Calculated properties

1. Cs5S2Cl (space group P212121): HSE06 under pressure (with r2SCAN's cells and pressures) change in the lowest direct HSE06 energy gap per unit volumetric strain -3.25 eV
2. Rb₃₄Sr₇S₂₄ (rubidium strontium sulfide) (space group P1): HSE06 under pressure (with r2SCAN's cells and pressures) change in the lowest direct HSE06 energy gap per unit volumetric strain -2.35 eV
3. Ca₃AlSb₃ (calcium aluminum antimonide) (space group Cmce): HSE06 under pressure (with r2SCAN+rVV10's cells and pressures) change in the lowest direct HSE06 energy gap per unit volumetric strain 1.95 eV
4. Ba1 La1 Mg1 Sc1 Te5 (space group Cmc2₁): HSE06 under pressure (with r2SCAN's cells and pressures) change in the lowest direct HSE06 energy gap per unit volumetric strain 1.44 eV
5. Cs2Pt (space group P63/mmc): HSE06 under pressure (with r2SCAN+rVV10's cells and pressures) change in the lowest direct HSE06 energy gap per unit volumetric strain 0.00 eV
6. beta-TeO2 (space group Pbca): HSE06 under pressure (with r2SCAN's cells and pressures) change in the lowest direct HSE06 energy gap per unit volumetric strain 2.73 eV
7. Cl1 Na1 O2 (space group C2/c): HSE06 under pressure (with r2SCAN's cells and pressures) change in the lowest direct HSE06 energy gap per unit volumetric strain 1.27 eV
8. CsNa2Pb2Cl7 (space group I4/mmm): HSE06 under pressure (with r2SCAN's cells and pressures) change in the lowest direct HSE06 energy gap per unit volumetric strain 3.26 eV